First-principles data

1. (2×1) reconstruction of clean Si(001), gain peak (mostly the Si-H stretch of SiH2 bonded to two Si) in the infrared difference spectrum (after less before, reacting groups only, field normal to the surface, 20 cm-1 line width) of the step Si2H6(g) → Si2H5* + H* (at the two atoms of one dimer (bare Si and bare Si)), 2.4 nm² surface cell: r2SCAN+rVV10 (remark: the product may have lower forms) harmonic wavenumber 2178 cm⁻¹
2. alpha-quartz SiO2 (P3_221, No. 154), H–O defect pair (H_i–O_i), charge +1, C1 symmetry, local vibrational mode: the 3rd highest of 3, mainly a stretch of O-O, in a phonon gap: DFT-r2SCAN (remark: its lab check passed, but had no case like this; may lie within the host's longitudinal optical band) harmonic wavenumber 907 cm⁻¹, harmonic wavenumber after ¹⁶O → ¹⁸O isotopic substitution of the defect's oxygen 885 cm⁻¹
3. β-Si3N4 (P6_3/m, No. 176), B–C defect pair (B_Si–C_N), charge +1, C1 symmetry, local vibrational mode: the 2nd highest of 3: DFT-r2SCAN (remark: may lie within the host's longitudinal optical band) harmonic wavenumber 1134 cm⁻¹, harmonic local-mode frequency with boron-10 substituted for the defect's boron-11 atom 1156 cm⁻¹
4. monoclinic HfO2 (P2_1/c, No. 14), Si replacing Hf, charge -1, C1 symmetry, local vibrational mode: the 2nd highest of 2, mainly a stretch of O-Si: PBEsol at r2SCAN's lattice (remark: its lab check passed, but had no case like this; may lie within the host's longitudinal optical band) harmonic wavenumber 794 cm⁻¹
5. 4H-SiC(0001) surface with each topmost Si atom terminated by one H, band of the bend of SiH bonded to three C (6 modes per cell) at the reacting site after the step Si-H* + SiMe3(NMe2) → Si-SiMe3* + HNMe2, 1.0 nm² surface cell: rev-vdW-DF2 (remark: the product may have lower forms; less sure, as it couples to atoms that were held) harmonic freq. (intensity-weighted avg.) 762 cm⁻¹
6. α-Al2O3 (R-3c, No. 167), C–Cu defect pair (C_O–Cu_i), charge -1, C1 symmetry, local vibrational mode: the 2nd highest of 2: PBEsol at r2SCAN's lattice (remark: its lab check passed, but had no case like this) harmonic wavenumber 923 cm⁻¹